Computed values

Crystal, Symmetry, Case, Functional, Remark, Result
Mn (manganese), R-3m, at 10 GPa, hybrid DFT (HSE06), without LO-TO splitting, highest phonon wavenumber at q = 0 (without LO–TO splitting) 295 cm⁻¹
Ta2C (tantalum hemicarbide), P-31m, -, hybrid DFT (HSE06), without LO-TO splitting, highest phonon wavenumber at q = 0 (without LO–TO splitting) 702 cm⁻¹
ZnNaKTe2, I-4m2, -, WC, -, formation enthalpy -0.71 eV/atom
BaIn2P2, R-3m, -, LMBJ, -, theoretical VBM–CBM gap 0.77 eV
CaAg4As2, R-3m, -, DFT (PBEsol), -, average volume per atom 19.0 A^3/atom
Ru2WTi3, P4/mmm, -, BLYP, -, average volume per atom 15.7 A^3/atom
Au2BaP4, I4/mmm, -, MACE-MPA-0 (machine-learned potential), -, formation enthalpy -0.39 eV/atom
Cu5Mn, Cmmm, -, hybrid DFT (HSE06), -, formation enthalpy -0.01 eV/atom
B2Al3P2As3, R3m, -, DFT (PBEsol), -, S-wave velocity of the polycrystalline material 3.852 km/s; Debye temperature from elastic constants 485.1 K
ZrPdCuSn, F-43m, -, DFT (r2SCAN), -, frequency of the lowest Γ-point optical mode (negative values denote imaginary frequencies) 107.4 cm⁻¹
RhIrTi4, P4/mmm, -, DFT (PBEsol), -, basal-plane ρλ 13.20 10⁻¹⁶ Ω m²; ρ × λ parallel to the c axis 21.15 10⁻¹⁶ Ω m²; Poisson's ratio (Voigt–Reuss–Hill average) 0.276; longitudinal acoustic velocity (polycrystalline average) 5.926 km/s; S-wave velocity of the polycrystalline material 3.295 km/s; Debye temperature from elastic constants 444.2 K
AlNaCs2BrF5, I4mm, -, DFT (LDA), -, CBM effective mass 0.59 m_0
CdSiF6, R-3, -2% biaxial strain in the (10-10) plane, SevenNet-0 (machine-learned potential), without LO-TO splitting, highest phonon wavenumber at q = 0 (without LO–TO splitting) 683 cm⁻¹
Ag2SiSn, P4/mmm, on the lattice of Ag2GaSn, DFT (LDA), -, density of states N(E) averaged over approximately EF ± 0.2 eV 0.354 states/eV per atom
AlTi2HfB, P4/mmm, -, DFT (r2SCAN), -, a 4.289 angstrom; unit-cell parameter c 4.492 angstrom; volumetric mass density 6.270 g/cc; average distance from each atom to its closest neighbor 2.342 angstrom
GaInY2Se, Cm, -, DFT (PBEsol), -, average volume per atom 23.2 A^3/atom
CuAuAl4, I422, -, PET-MAD-S 1.6 (machine-learned potential), -, K0 117 GPa
AuB, P4/nmm, on the lattice of IrB, AM05, doubtful, average electron speed at the Fermi level 6.134 10⁵ m/s
Cd5STe3Se, P1, -, DFT (r2SCAN), -, theoretical VBM–CBM gap 1.08 eV
Nb2Mo2CN3, P2/m, -, SevenNet-0 (machine-learned potential), -, Voigt–Reuss–Hill shear modulus 49.07 GPa; VRH-averaged elastic modulus E 135.2 GPa; Poisson's ratio (Voigt–Reuss–Hill average) 0.378; longitudinal acoustic velocity (polycrystalline average) 5.474 km/s; S-wave velocity of the polycrystalline material 2.428 km/s; Debye temperature from elastic constants 369.4 K
Y2Ge2O7 (yttrium pyrogermanate), P21/m, -, DFT (r2SCAN), -, volumetric mass density 4.792 g/cc; average distance from each atom to its closest neighbor 1.825 angstrom; a 5.246 angstrom; unit-cell parameter b 8.127 angstrom; unit-cell parameter c 7.522 angstrom; lattice parameter β (conventional cell) 109.9 degrees
AgYLaSr, P4mm, on the lattice of CaLaYAg, optPBE-vdW, -, theoretical VBM–CBM gap 0.00 eV
B2PSb, R3m, -, PBEsol+D3, -, average volume per atom 14.7 A^3/atom
PtCoNbSi2, I-4m2, -, DFT (PBEsol), -, frequency of the lowest Γ-point optical mode (negative values denote imaginary frequencies) 97.73 cm⁻¹